First-principles data

Calculations on tetragonal Ga5Ti2(100) (P4/mbm, #127) (slab thickness = 4.5 Å) with HSE06 yield a calculated E_gap of 0.00 eV. Calculations on Ag3In (I4/mmm) with optB88-vdW yield a density of states N(E) averaged over approximately E_F ± 0.2 eV of 0.307 states/eV per atom and a ⟨v_F⟩ of 11.88 10⁵ m/s. Calculations on Ag2HgSnS3Te (Cm) with PET-OMAD-S+D3(BJ) (machine-learned potential) yield a cell volume per atom of 24.5 Å^3/atom. With HSE06, we obtain for the point defect P_Se (site 2 of 2) in tetragonal La8GeSe7 (I4/mmm, #139) (site fraction 1/14) a substitution energy E_sub of 0.46 eV. Calculations on orthorhombic HfNiAs2 (Pnma, #62) with optB88-vdW (remark: doubtful: it includes the strain energy of another functional's geometry) yield a ΔE_f of -0.57 eV atom⁻¹. With SevenNet-0 (machine-learned potential), we obtain for the neutral point defect V_Sc in tetragonal ZnPdPtSc (I-4m2, #119) (pure-element reservoirs, 32-atom supercell) a ΔE_f of 3.06 eV. Calculations on the point defect Nb_Ta in cubic Co4FeTa (F-43m, #216) (site fraction 1/4) with PBEsol+DMFT yield a maximum PM-phase persistent d-shell moment of 2.465 μB and a maximum short-time (τ = 0) d-shell moment of 2.714 μB. Calculations on a neutral Ti vacancy in TiV2Co9 (P4/mmm) (48-atom cell, from the pure elements) with PBEsol yield a ΔE_f of 4.55 eV.